According to DFT-PBEsol, cubic Mg<sub>4</sub>SSe<sub>3</sub> (#221) has a minimum optical phonon frequency ω<sub>min</sub> at the Γ point (imaginary modes negative) of 80.25 cm⁻¹, a mean electronic dielectric constant ε<sub>∞</sub> of 6.391, a direction-averaged n(0) of 2.528 and a n<sub>e</sub> − n<sub>o</sub> of 0.000.
According to DFT-PBEsol, YAl2CNO (R-3m) (remark: without LO-TO splitting) has a highest-frequency Γ mode without LO–TO splitting of 759 cm⁻¹.
At the HSEsol level, tetragonal V<sub>8</sub>Rh (#139) (-1.2% axial strain in the [001] direction) shows a computed E<sub>gap</sub> of 0.00 eV.
According to GAM, cubic Ni<sub>6</sub>BSn<sub>2</sub> (#225) has a ν<sub>VRH</sub> of 0.309, a polycrystalline longitudinal elastic wave velocity v<sub>l</sub> of 5.255 km s⁻¹, a transverse elastic wave velocity in the polycrystal of 2.764 km s⁻¹ and an elastic Debye temperature θ<sub>D</sub> of 400.2 K.